Computed values

When [Sn(C₃H₄N₂)(OH)(H₂O)₂]⁺ in aqueous solution (distorted seesaw, singlet, ligand bound by 1 ring N, protonated at ring N; ligand, in any protonation state: pyrazole) is calculated with B3LYP-D4/C-PCM with no outer waters, the bond length from Sn to the ligand's ring N is 2.292 Å, the bond length from Sn to hydroxide is 2.086 Å, the shortest bond length from Sn to water is 2.531 Å and the longest bond length from Sn to water is 2.583 Å.
When [Sn(C₆H₅N₃)(OH)(H₂O)₂]⁺ in aqueous solution (distorted seesaw, singlet, ligand bound by 1 ring N, protonated at ring N; ligand, in any protonation state: benzotriazole) is calculated with B3LYP-D4/C-PCM with no outer waters, the bond length from Sn to the ligand's ring N is 2.452 Å, the bond length from Sn to hydroxide is 2.065 Å, the shortest bond length from Sn to water is 2.479 Å and the longest bond length from Sn to water is 2.551 Å.